Formula  Symmetry  System  Theory  Remark  E_vac − E_CBM [eV]
actinium trichloride (AcCl3)  P63/m  (11-20) face, top layer Cl, then Cl, from the bulk band edges  r2SCAN+rVV10  -  2.60
lithium rhodanide (LiSCN)  Pnma  (111) face, top layer S (out of LiS), then LiN, S, C, C and LiN, from the bulk band edges  HSE06  -  1.82
xenotime holmium orthophosphate(101) slab  -  top layer Ho, then 2 O, from the bulk band edges  HSE06  4f levels left out  -1.69
Sr6ZrO8  Fm-3m  (210) surface, ending in O over 2 Sr (out of Sr2ZrO2) and O, from the bulk band edges  HSE06  -  -0.49
Hf2NiRuSb2(101) slab  I-42d  top layer a half-occupied layer of HfSb, then Ru, HfSb and Ni, from the bulk band edges  HSE06  -  3.41
Cd2TeSe(10-12) slab  P3m1  top layer a half-occupied layer of Se, then Cd, from the bulk band edges  r2SCAN+rVV10  -  5.55
La2SnO5(001) slab  Pnma  top layer O, then O and Sn, from the bulk band edges  HSE06  -  2.14
BaYAgSe2S(130) slab  Cmcm  top layer Ag, then BaS, from the bulk band edges  HSE06  -  2.58